amorphous InGaZnO<sub>4</sub> cooled from the melt at 270 K/ps, In atom (neighbours O at 2.10, 2.15, 2.21, 2.26 and 2.29 Å; H at 1.85 Å; nearest metal In at 3.07 Å; 1.85 Å from the defect) at interstitial H (charge -1; as H on metal; nearest metals In at 1.8 Å, In at 1.9 Å, In at 2.6 Å, Zn at 3.2 Å and In at 3.6 Å) by LAK ΔSCF on r2SCAN geometries (remark: not checked against measurements; a learned potential made the glass; usually not the lowest form at this charge; without the cell's charged background, about 0.2 eV higher per unit of positive charge) -> In 3d core-level binding energy shift relative to the In average in the defect-free film 0.21 eV
reaction AlH(EtCp)* → AlH* + (EtCp)* on Al/Ni-terminated NiAl(110) by optB88-vdW//rev-vdW-DF2 (remark: this method puts whole depositions too far uphill) -> energy change of the surface reaction, each species adsorbed on its own 0.52 eV
the reaction 6 Pt(CH3)2(cod)(g) + 5 SiHCl3(g) → Pt6Si5(s) + 6 CH2CHCCH(g) + 12 C2H2(g) + 7 H2(g) + 12 CH3(g) + 15 HCl(g), cod: 1,5-cyclooctadiene by ωB97M(2) with measured sublimation enthalpies and rev-vdW-DF2's formation energy of the solid (remark: the same calculation in ωB97M-V missed its lab check) -> heat of reaction at 298 K (ΔH) 62.96 eV
Si_C near the interface of SiO<sub>2</sub> with the polar (0001) and (000-1) faces of 4H-SiC, SiO<sub>2</sub> on C-face 4H-SiC(000-1), interface 2, 0.4 Å deep in the 4H-SiC, site with 4 Si neighbours by HSE06 (remark: one site in one model; includes a wider rearrangement of the stack; not converged with the cell's size; this method missed its lab check) -> effective correlation energy U (negative for negative-U behavior), charge state -1 -1.90 eV
bare Ru(0001), reaction C6H17N2Si* + NH3 → SiMe2(NMe2)2 + NH2* at a full inhibitor layer of bis(dimethylamino)dimethylsilane (bound by SiMe2(NMe2)2 → SiC6H17N2* + ½ H2; 1.9 per nm²), 1.57 nm² cell, gas at 10 Pa by transition-state theory on rev-vdW-DF2//r2SCAN+rVV10 (remark: r2SCAN+rVV10 missed its lab check on layers' densities and losses; the loss may only thin the layer; the reference surface relaxed to a lower form) -> log10(net TOF / s⁻¹) at 150 °C, without competing reactions -6.0, log10(net TOF / s⁻¹) at 250 °C, without competing reactions -4.6, log10(net TOF / s⁻¹) at 350 °C, without competing reactions -3.7, log10(net TOF / s⁻¹) at 450 °C, without competing reactions -2.9
TiN(001)/a-HfO<sub>2</sub>/TiN(001) stack with 5.2 extra O atoms per nm², Ti atom (bonded to 5 O at 1.87 to 2.16 Å and 1 N at 2.04 Å; 3.2 Å from the defect's centre; 2.0 Å into the amorphous HfO2 from the electrode's outer plane) at Al on N's site (0.7 Å outside the electrode's outer plane) in a stack by LAK ΔSCF on r2SCAN geometries (remark: atoms' shifts narrowly missed their lab check; one small model of the interface; the stack has a lower, rebuilt form; includes a wider rearrangement of the stack; atoms move off their sites; a final state screened by an electron from the metal, up to 1 eV under the poorly screened one) -> Ti 2p3/2 XPS peak position in binding energy (E<sub>F</sub> = 0, calibrated to one measured peak) 456.11 eV, Ti 2p XPS chemical shift from the mean line of the electrode interior in the defect-free stack 1.18 eV
gaseous GaEt2Cl⁺, doublet, cation of: chlorodiethylgallium by ωB97X-D3(BJ) -> highest Hirshfeld spin population on one ethyl ligand 0.69, Hirshfeld spin population on the Cl atom 0.04
the gas-phase ion-pair formation e⁻ + NiCl2(C2H4) → NiCl(C2H4)⁺ + Cl⁻ + e⁻ by PBE0-D3(BJ)//ωB97X-D3(BJ) (remark: not checked against measurements) -> thermodynamic energy threshold E<sub>thr</sub> at 0 K 7.72 eV
the reaction WOF4* + H* → WOF3* + HF* on W(110) by optB88-vdW//rev-vdW-DF2 (remark: this method puts whole depositions too far uphill) -> energy change of the surface reaction, each species adsorbed on its own 0.88 eV
interstitial H atom in the vicinity of the a-HfO<sub>2</sub>/a-InGa<sub>3</sub>Zn<sub>2</sub>O<sub>8</sub> interface, distance to interface 2 = 3.8 Å, in a-HfO<sub>2</sub>, CN(O) = 1 at q = +1, CN(Hf) = 3 at q = -1 by HSE06 (remark: one site in one model; shallow levels aren't counted) -> thermodynamically stable charge state for all Fermi levels in the gap of amorphous InGa<sub>3</sub>Zn<sub>2</sub>O<sub>8</sub> 1 e
the reactant complex of the gas-phase oxidative addition Ru(dmbd)(CO)2 + H2O → RuH(dmbd)(OH)(CO)2, singlet; dmbd: 2,3-dimethylbutadiene by r2SCAN-D4//ωB97X-D3(BJ) (remark: not checked against measurements) -> enthalpy relative to the separated reactants at 298 K -58.8 kJ/mol
an O vacancy near the interface of Al2O3 on Si(001), 6.7 Å into the amorphous Al2O3 from interface 1, the upper (001) face of Si against Al2O3, at a site bonded to 3 Al by HSE06 (remark: one site in one model; a metastable level; includes a wider rearrangement of the stack; not converged with the cell's size; this method missed its lab check; includes rebonding) -> offset ΔQ of the potential energy minima in the configuration coordinate diagram, +1/0 7.0 amu^½ Å